Simulation summary

HfO2 with the monoclinic P21/c structure and 6.25% cationic substitution by Ti, lattice-matched to the polar phase's (111) plane under +2% biaxial strain, own minimum-energy orientation, cation disorder from a single Hf30Ti2O64 SQS; r2SCAN meta-GGA (remark: not checked against measurements); smallest pseudocubic lattice constant: 4.930 Å; middle pseudocubic lattice parameter: 5.108 Å; longest pseudocubic lattice constant: 5.291 Å
reaction Ir(CH2CHCHCH2)(Cp)* + H* → Ir(CH2CHCHCH2)* + CpH* on Ir(211); harmonic transition-state theory on rev-vdW-DF2 (remark: this method missed its lab check on barriers; the barrier may be far too high, as the path may not begin at the reactant's lowest pose; DFT didn't follow the whole path); log₁₀(k_1/s⁻¹), forward step, per site with θ = 1 for each adsorbed reactant, T = 200 °C: -12.3; log₁₀(k_1/s⁻¹), forward step, per site with θ = 1 for each adsorbed reactant, T = 300 °C: -7.8; log₁₀(k_1/s⁻¹), forward step, per site with θ = 1 for each adsorbed reactant, T = 400 °C: -4.7; log10 of the backward rate constant in site⁻¹ s⁻¹ at 300 °C and unit coverages: -20.4
c-indium(III) oxide, Si substituting for In (Si_In), defect charge +1, S6 point symmetry; RPBE at r2SCAN's lattice (remark: further local modes may be missing); average distance between the defect Si atom and 6 neighboring O atoms: 1.865 Å
reaction Rh(CO)(NO)(g) + e⁻ → Rh(NO)(g) + CO⁺(g) + 2e⁻; B2GP-PLYP-D3(BJ)//ωB97X-D3(BJ) (remark: not checked against measurements); minimum energy thermochemically required for the reaction at 0 K: 15.86 eV
borophosphosilicate glass (BPSG) with 3 B and 2 P atoms per 14 Si atoms (Si28B6P4O75 cell), reaction Si-O + HF → Si-F + H-O of one molecule with one Si-O bond, host alone without the guest molecule, one representative 1.62 Å bond in a 143° Si–O–Si linkage, with 4 O ligands on the Si to be attacked and 2 Si on the leaving O; r2SCAN+rVV10 (remark: the glass is a bond-switching model); net Bader charge of the silicon atom under attack: 3.27 e; Bader effective charge of the departing O atom: -1.63 e
Si dangling bond with three Si back-bonds near the SiO2/Si0.75Ge0.25(001) interface, the Si0.75Ge0.25 strained to Si, 0.8 Å into the Si0.75Ge0.25 from interface 2, total charge 0, reaction: Si• + HF → Si-F + H; HSE06 + transition-state theory with a kT/h prefactor (remark: one path at one site in one model; the released atom ends up bonded, not free; not checked against measurements); log10 of the ZPE-corrected forward rate constant in s⁻¹ at 125 °C: 1.4; log10 of the ZPE-corrected forward rate constant in s⁻¹ at 400 °C: 6.3
gaseous SbO2Cl⁻, doublet, anion of: chlorodioxoantimony; ωB97X-D3(BJ); vibrational wavenumber in the harmonic approximation (mode 1 out of 6, lowest first): 157 1/cm; vibrational wavenumber in the harmonic approximation (mode 2 out of 6, lowest first): 182 1/cm; vibrational wavenumber in the harmonic approximation (mode 3 out of 6, lowest first): 230 1/cm; vibrational wavenumber in the harmonic approximation (mode 4 out of 6, lowest first): 294 1/cm; vibrational wavenumber in the harmonic approximation (mode 5 out of 6, lowest first): 727 1/cm; vibrational wavenumber in the harmonic approximation (mode 6 out of 6, lowest first): 768 1/cm
reaction NH3* + Cl* → NH2* + HCl* on Si-terminated ZrSi2(021) (axes c < a < b); r2SCAN+rVV10//rev-vdW-DF2 (remark: not checked against measurements); reaction energy E_rxn, non-interacting separate adsorbates: 0.96 eV
β-Si3N4 in P63/m, B on Si's site next to interstitial H, charge 0, C1 symmetry; HSE06 at r2SCAN's lattice; H-N bond distance at the defect site: 1.010 Å; H···N distance from the defect H atom to the nearest acceptor it points toward: 2.003 Å; average distance between the defect B atom and 3 neighboring N atoms: 1.496 Å
amorphous SiCN:H dielectric whose H atomic fraction is 39% (represented by Si36N22C28H54), reaction Si-N + NH3 → Si-NH2 + H-N of one molecule with one Si-N bond, average of 3 typical bonds; r2SCAN on r2SCAN+rVV10 geometries (remark: the same calculation in r2SCAN+rVV10 missed its lab check on reaction energies; the glass is a bond-switching model; at some sites the attacked bond doesn't fully break); energy of the product minus that of the free molecule plus the empty glass: 1.34 eV
IGZO in P2/m, monoclinic, Al-vacancy pair (Al_Ga–V_Ga), Ga and Zn ordered in rows, charge -2, spin 1/2, about Cs symmetry, nucleus: O with 1 Al at 1.91 Å and 3 In at 2.21 to 2.24 Å, 2.61 Å from the atom with the most spin; PBEsol on HSE06 geometries; isotropic part of the ¹⁷O hyperfine tensor: -0.40 MHz; anisotropic ¹⁷O hyperfine coupling constant b (A∥ = a + 2b): -6.40 MHz; ¹⁷O NQCC: -0.74 MHz; atomic spin population (Voronoi partitioning): 0.039 electrons
reaction Co(CH2CHCH2)(CO)3(g) + SiH2Cl2(g) → Co(SiHCl2)(CO)3(g) + CH3CHCH2(g); r2SCAN-D4//ωB97X-D3(BJ) (remark: not checked against measurements); ΔH_rxn at 298 K: 21.7 kJ/mol
Hf(CH3)Cl3···Al(CH3)2Cl product complex formed by gas-phase ligand exchange between HfCl4 and Al(CH3)3, multiplicity = 1; PW6B95-D3(BJ)//ωB97X-D3(BJ) (remark: not checked against measurements); ΔH_298 with respect to the isolated reactants: -79.2 kJ/mol
the gas-phase dissociative ionization e⁻ + AlMe2(GeH3) → AlMe(GeH3)⁺ + CH3 + 2 e⁻; PBE0-D3(BJ)//ωB97X-D3(BJ) (remark: not checked against measurements); minimum energy thermochemically required for the reaction at 0 K: 9.59 eV
O at an interstitial site in amorphous In-Ga-Zn oxide (In:Ga:Zn = 1:3:2 at. ratio), site where the defect of charge 0 relaxes into a peroxide species, one O with Ga and Zn neighbors at 1.87 and 2.07 Å, its partner with In neighbors at 2.19 and 2.25 Å; HSE06 (relaxed in HSE06) (remark: a learned potential made the glass; not checked against measurements, and a related check on crystals missed; one site in one model); (−/0) defect level below the bottom of the conduction band: 0.84 eV; (2−/−) defect level below the bottom of the conduction band: 1.79 eV; (2−/0) defect level above the top of the valence band: 1.52 eV; (−/0) defect level above the top of the valence band: 1.99 eV; (2−/−) defect level above the top of the valence band: 1.04 eV
ZrO2:Y (Pca2₁, 6.25% cation-site substitution, 1.56% of O sites vacant for charge balance), fully relaxed, single Zr30Y2O63 SQS; DFT (PBEsol) (remark: not checked against measurements); B_H: 203 GPa; isotropic aggregate shear modulus, (G_V + G_R)/2: 95 GPa
bare Ru(0001), Mo(C6H6)2 adsorbed, 1.01 nm² cell; transition-state theory on optB88-vdW//r2SCAN+rVV10 (remark: not checked against measurements; a structure isn't fully relaxed; crowded by its periodic images; the adsorbed molecule has a nearly broken bond); Arrhenius E_a for molecular desorption at 250 °C: 3.82 eV; log10 k_des (k_des in s⁻¹) for desorption of the intact molecule at 150 °C: -28.2; log10 k_des (k_des in s⁻¹) for desorption of the intact molecule at 250 °C: -19.4; log10 k_des (k_des in s⁻¹) for desorption of the intact molecule at 350 °C: -13.6; log10 k_des (k_des in s⁻¹) for desorption of the intact molecule at 450 °C: -9.3
bond scission in CH3C(CH2)N* yielding CH3C(CH)N* + H* on hexagonal MoSi2(10-11) terminated by Si atoms; harmonic transition-state theory on RPBE//rev-vdW-DF2; log10(k_f/s⁻¹) at 200 °C: 1.9; log10(k_f/s⁻¹) at 300 °C: 3.8; log10(k_f/s⁻¹) at 400 °C: 5.2; log10 of the backward rate constant in site⁻¹ s⁻¹ at 300 °C and unit coverages: 3.3
gaseous Ge(NMe2)3, name: tris(dimethylamido)germanium; binary-encounter-Bethe (BEB) theory on Hartree-Fock orbitals with an ωB97M-V threshold (remark: not checked against measurements); peak electron-impact TICS: 26.5 Å²; electron energy E_max at peak ionization cross section: 74 eV
transition state of the gas-phase silylation Ir(CH2CHCHCH2)Cp + SiH4 → Ir(CH2CHCHCH2)(SiH3) + CpH, S = 0 pathway, step 2 of 2; ωB97X-D3(BJ); modulus of the imaginary frequency ω‡: 822 1/cm; d(Ir–H) of the additional bond between the reactants: 1.68 Å; Mayer bond order of the extra iridium–hydrogen bond connecting the two reactant fragments: 0.49; net charge of the first reactant fragment from Hirshfeld population analysis: 0.11 e
hexagonal tungsten carbide; RPBE//rev-vdW-DF2 (remark: not checked against measurements); Gibbs free energy of formation at 200 °C (harmonic approximation): -0.129 eV atom⁻¹; Gibbs free energy of formation at 300 °C (harmonic approximation): -0.127 eV atom⁻¹; Gibbs free energy of formation at 400 °C (harmonic approximation): -0.125 eV atom⁻¹
CH2CHCHC(ads) → CHCHCHC(ads) + H(ads) on the Ni(111) surface; optB88-vdW//rev-vdW-DF2 (remark: not checked against measurements); reaction energy E_rxn, non-interacting separate adsorbates: 0.10 eV
bare Co(0001) surface, Cl atom (in Cl2Si; bonded to Si) of reacted Si2Cl6 (split into Cl3Si2 (on Co) and 3 × Cl (on Co)), surface coverage 1.19 nm⁻²; r2SCAN+rVV10 (remark: other products may be lower); chlorine–silicon bond length: 2.06 Å; height z (z = 0 at the top heavy atom of the adsorbate-free surface): 3.7 Å
NF3 precursor or reactant on an unpassivated monoclinic ZrO2(-111) surface, molecularly adsorbed at 0.75 per nm²; r2SCAN+rVV10 (remark: not checked against measurements; at best metastable, as a reacted form is lower in r2SCAN+rVV10); adsorption energy E_ads (negative = exothermic): -0.48 eV